Zr$_2$CoCuGe$_2$ (#26) by r2SCAN+rVV10 -> site magnetic moment (max.) 1.24 μ_B, J$_s$ 0.00 T, absolute DOS spin polarization at E$_F$ 0.00 %, energy gain of the FM state over the most stable alternative spin configuration -48 meV per magnetic atom
Pb7Ni8GeI8O48 (P1) by HSE06 (remark: the magnetic order is undecided) -> site magnetic moment (max.) 0.93 μ_B, J$_s$ 0.10 T, energy gain of the FM state over the most stable alternative spin configuration -1 meV per magnetic atom
MnCoAs (#62) by r²SCAN -> site magnetic moment (max.) 3.69 μ_B, J$_s$ 0.90 T, absolute DOS spin polarization at E$_F$ 7 %, energy gain of the FM state over the most stable alternative spin configuration 31 meV per magnetic atom
Mn3Pd7 (C2/m) by r²SCAN -> site magnetic moment (max.) 4.19 μ_B, J$_s$ 0.00 T, absolute DOS spin polarization at E$_F$ 0.00 %, energy gain of the FM state over the most stable alternative spin configuration -46 meV per magnetic atom